| Compound | Case | Functional | Remark | Lowest removal energy found among the sites, with any ligands supplied by the surface [eV] |
|---|---|---|---|---|
| H-passivated Si(111) (one H per top Si atom) in which 5.2 H/nm² have been swapped for I | removal of one surface atom as SiI4(g), 1.15 nm² supercell | RPBE//r2SCAN+rVV10 | not checked against measurements; an upper bound | 4.57 |